Computed values

Formula; Space group; Functional; Result; lab value
PtY₂CaAs₃; P6₃/mmc; r²SCAN; "D_calc 6.41 g/cc; energy relative to competing phases 114 meV/atom; cohesive energy (E_coh) 4.93 eV/atom; N(EF) 0.45 per eV per atom"; -
AuK₂; Fd3̄m; PBE; "D_calc 2.96 g/cc; energy relative to competing phases 16 meV/atom; cohesive energy (E_coh) 1.79 eV/atom; N(EF) 0.39 per eV per atom"; -
NaMg3Tl3Pb; R-3m; r²SCAN; "D_calc 7.72 g/cc; cohesive energy (E_coh) 1.99 eV/atom; N(EF) 0.392 per eV per atom"; -
PdTlPb; F-43m; PBEsol; "D_calc 11.87 g/cc; N(EF) 0.41 per eV per atom"; -
NaBeBO3; C2/m; r²SCAN+rVV10; "D_calc 2.48 g/cc; cohesive energy (E_coh) 5.91 eV/atom"; -
Cd2Sb3I; C2/c; r²SCAN+rVV10; "D_calc 6.02 g/cc; energy relative to competing phases -5 meV/atom; cohesive energy (E_coh) 2.31 eV/atom"; -
Ta₃BaTe₃; P6₃/m; PBE; "D_calc 8.94 g/cc; cohesive energy (E_coh) 5.38 eV/atom; N(EF) 0.72 per eV per atom"; -
LiGe₂N₃; Cmc2₁; r²SCAN; "D_calc 4.86 g/cc; energy relative to competing phases -133 meV/atom; cohesive energy (E_coh) 4.40 eV/atom"; -
HgCdO2; C2/m; r²SCAN+D4; "D_calc 9.30 g/cc; energy relative to competing phases -15 meV/atom"; -
α-PbO2-type SnO₂; Pbcn; r²SCAN+rVV10; "D_calc 7.08 g/cc; energy relative to competing phases 14 meV/atom; cohesive energy (E_coh) 4.99 eV/atom"; "SnO2 (P42/mnm): cohesive energy 1381.1 kJ/mol (enthalpy of atomisation at 298.15 K); SnO2 (cassiterite, P42/mnm): density 6.9 g/cm³ (average for mineral)"
MoNa₃O₃N; Cm; r²SCAN+rVV10; "D_calc 3.02 g/cc; energy relative to competing phases 20 meV/atom; cohesive energy (E_coh) 4.55 eV/atom"; -
MgCaN; R3̄m; r²SCAN+rVV10; "D_calc 2.53 g/cc; cohesive energy (E_coh) 3.71 eV/atom"; -
Al₃WB₈; Cmmm; r²SCAN; "D_calc 5.70 g/cc; N(EF) 0.176 per eV per atom"; -
AuBr2Cl; C2/m; r²SCAN+rVV10; "D_calc 5.40 g/cc; energy relative to competing phases 39 meV/atom; cohesive energy (E_coh) 2.25 eV/atom"; -
PdK₂As₂; Cmcm; r²SCAN+rVV10; "D_calc 4.05 g/cc; energy relative to competing phases -68 meV/atom; cohesive energy (E_coh) 3.09 eV/atom"; -
Li2Sb; P-62m; r²SCAN; "D_calc 3.83 g/cc; energy relative to competing phases -6 meV/atom; cohesive energy (E_coh) 2.57 eV/atom; N(EF) 0.24 per eV per atom"; Li2Sb (Mg2Ga type, P-62c): density 3.79 g/cm³ (directly measured density)
CaSn2; P-3m1; r²SCAN; "D_calc 5.05 g/cc; energy relative to competing phases 61 meV/atom; cohesive energy (E_coh) 3.36 eV/atom; N(EF) 0.11 per eV per atom"; -
Hg2NbOF5; P1; r²SCAN+D4; "D_calc 6.60 g/cc; energy relative to competing phases -38 meV/atom"; -
Nb2FeC; P63/mmc; r²SCAN; "D_calc 7.55 g/cc; energy relative to competing phases 250 meV/atom; cohesive energy (E_coh) 6.48 eV/atom; N(EF) 0.55 per eV per atom"; -
Bi₂InAu₃; P3m1; PBE; "D_calc 11.96 g/cc; energy relative to competing phases 8 meV/atom; cohesive energy (E_coh) 2.84 eV/atom; N(EF) 0.45 per eV per atom"; -
Na2Hg3PbBi4; P4/mmm; r²SCAN+rVV10; "D_calc 10.15 g/cc; energy relative to competing phases 114 meV/atom; cohesive energy (E_coh) 1.83 eV/atom; N(EF) 0.36 per eV per atom"; -
full-Heusler TlNa₂Sb; -; r²SCAN+rVV10; "D_calc 5.89 g/cc; energy relative to competing phases 10 meV/atom; cohesive energy (E_coh) 2.26 eV/atom"; -
ThSb; Fm3̄m; r²SCAN+rVV10; "D_calc 9.18 g/cc; energy relative to competing phases -46 meV/atom; cohesive energy (E_coh) 5.66 eV/atom; N(EF) 0.73 per eV per atom"; -
SnInCuSe₄; I4̄; r²SCAN+rVV10; "D_calc 5.52 g/cc; energy relative to competing phases 14 meV/atom; cohesive energy (E_coh) 3.49 eV/atom"; SnInCuSe4 (tetragonal): density 5.7 g/cm³ (experimental)
AgSbO₃; R3̄c; r²SCAN; "D_calc 7.75 g/cc; energy relative to competing phases 87 meV/atom; cohesive energy (E_coh) 3.85 eV/atom"; -
CsRbHfF6; F-43m; r²SCAN; "D_calc 4.59 g/cc; energy relative to competing phases 47 meV/atom; cohesive energy (E_coh) 5.11 eV/atom"; -
Au₂Ba₂SiAs; P6̄m2; r²SCAN; "D_calc 7.77 g/cc; energy relative to competing phases 33 meV/atom; cohesive energy (E_coh) 3.94 eV/atom; N(EF) 0.50 per eV per atom"; -
KCsO; C2/m; vdW-DF3-opt2; "D_calc 3.61 g/cc; energy relative to competing phases 46 meV/atom"; -
Be₂ScGe₂; P3̄m1; r²SCAN; "D_calc 4.38 g/cc; cohesive energy (E_coh) 4.13 eV/atom; N(EF) 0.324 per eV per atom"; -
Li6Rh7Al16; Fm-3m; r²SCAN; "D_calc 4.44 g/cc; cohesive energy (E_coh) 4.34 eV/atom; N(EF) 0.343 per eV per atom"; -
ZnCsSb; P2₁/c; r²SCAN; "D_calc 4.68 g/cc; energy relative to competing phases 39 meV/atom; cohesive energy (E_coh) 2.04 eV/atom"; -
ReMo₄C₅; P6̄m2; r²SCAN; "D_calc 10.20 g/cc; energy relative to competing phases 16 meV/atom; cohesive energy (E_coh) 6.94 eV/atom; N(EF) 0.18 per eV per atom"; -